Computed values

Crystal  Symmetry  Case  Theory  VBM depth below vacuum [eV]
LaInOSe2  P4/nmm  (100) surface plane, 4.1 Å thick film  HSE  5.86